1. β-Si3N4(0001) with 6.0 NH2 and 6.0 NH per nm², band of the scissor of NH2 bonded to Hf (mixed with the scissor of NH2 bonded to Hf and Si; scissor of NH2 bonded to Si; 2 modes per cell) at the reacting site before the step N-HfCl(NH2)2* + NH3 → N-Hf(NH2)3* + HCl (earlier: HfCl4 binds at N-H and loses Cl as HCl, then NH3 replaces the grafted group's Cl with NH2, releasing HCl (twice)), 1.5 nm² cell: DFT (PBEsol) (remark: such values missed their lab check in r2SCAN+rVV10) intensity-weighted mean harmonic frequency 1470 cm⁻¹
2. wurtzite GaN (#186), calcium–sulfur defect pair (Ca_{Ga}–S_{N}), charge 0, C3v symmetry, local vibrational mode: the 2nd highest of 2, mainly a stretch of Ga-S, degenerate, in a phonon gap: DFT (r2SCAN) (remark: its lab check passed, but had no case like this) ω_harm 412 cm⁻¹, ω_harm (³²S → ³⁴S at the defect S atom) 403 cm⁻¹
3. SiO2(101) (α-cristobalite, 4.9 single silanols/nm²), band of the skeletal bend at W bonded to five F and O (mixed with the torsion of OH bonded to Si; one mode per cell) at the reacting site after the step O-SiMe3* + WF6 → O-WF5* + SiMe3F (earlier: SiMe3(NMe2) binds at O-H and loses NMe2 as HNMe2), 1.6 nm² cell: rev-vdW-DF2 (remark: such values missed their lab check in r2SCAN+rVV10; the product may have lower forms; less sure, as it couples to atoms that were held) harmonic vibrational wavenumber ν̃ 296 cm⁻¹
4. O/Ru(0001) at θ = 1/4 ML, hcp hollow sites, (2×2), band of the torsion of CH3 bonded to N (4 modes per cell) at the reacting site after the step Ti(NMe2)4 → Ti(NMe2)3* + NMe2*, 1.0 nm² cell: r2SCAN+rVV10 (remark: such values missed their lab check in r2SCAN+rVV10; the product may have lower forms) intensity-weighted mean harmonic frequency 357 cm⁻¹, ν̃_harm with H replaced by ²H 291 cm⁻¹
5. hydroxyl-terminated monoclinic HfO2(-111) with 2.3 terminal and 2.3 bridged OH per nm², band of the O-H stretch of hydrogen-bonded OH bonded to two Hf (2 modes per cell) at the reacting site before the step O-H* + Si2Cl6 → O-Si(SiCl3)Cl2* + HCl (SiCl3 = trichlorosilyl), 1.3 nm² cell: r2SCAN+rVV10 (remark: such values missed their lab check in r2SCAN+rVV10) intensity-weighted mean harmonic frequency 3110 cm⁻¹, ν̃_harm with H replaced by ²H 2269 cm⁻¹
6. c-Si, platinum–sulfur defect pair (Pt_{Si}–S_{Si}), charge -2, C1 symmetry, local vibrational mode: the highest of 2, an asymmetric Si-S-Si stretch: DFT (r2SCAN) ω_harm 592 cm⁻¹, harmonic vibrational frequency (64-site supercell, single k-point) 590 cm⁻¹, ω_harm (³²S → ³⁴S at the defect S atom) 584 cm⁻¹
7. hydroxylated α-Al2O3(0001) slab bearing 15.3 bridging OH per square nanometer of surface, band of the symmetric Hf-O stretch of OH bonded to Hf (mixed with the bend of OH bonded to Hf; antisymmetric Al-O stretch of OH bonded to two Al; one mode per cell) at the reacting site after the step O-H* + O-Hf(OH)3* → (O)2Hf(OH)2* + H2O (earlier: HfCl4 binds at O-H and loses Cl as HCl, then H2O replaces the grafted group's Cl with OH, releasing HCl (three times)), 1.4 nm² cell: rev-vdW-DF2 (remark: such values missed their lab check in r2SCAN+rVV10; the product may have lower forms; less sure, as it couples to atoms that were held) harmonic vibrational wavenumber ν̃ 600 cm⁻¹
8. beta-Ga2O3 (C2/m), Li on Ga's site next to N on O's site, charge +1, at a 3-fold site of O and a 4-fold site of Ga, C1 symmetry, local vibrational mode: the only one, mainly a stretch of O-N: DFT (r2SCAN) (remark: its lab check passed, but had no case like this) ω_harm 1316 cm⁻¹, harmonic wavenumber after ¹⁴N → ¹⁵N isotopic substitution at the defect N atom 1291 cm⁻¹, ω_harm (¹⁶O→¹⁸O, one O at 1.28 Å from defect N) 1284 cm⁻¹